First-principles data

reaction intermediate for cleavage of the Al–O bond in AlCl₂(H₂O)-OAl(OH)₂(H₂O) (Al₂O₃ cluster model) by HF in aqueous solution, 3 further explicit waters, etchant at 1 mol/L, a path on which the metal first binds the new group; at this point: with the bond whole and a new group other than water on the metal
functional: ωB97M-V/SMD//B3LYP-D4
Wiberg index of the scissile Al–O bond to the leaving group: 0.37
IAO partial charge of the central Al: 1.25 e
IAO charge q(O) of the leaving atom: -0.89 e
Wiberg bond index (WBI) for the new Al-F bond: 0.46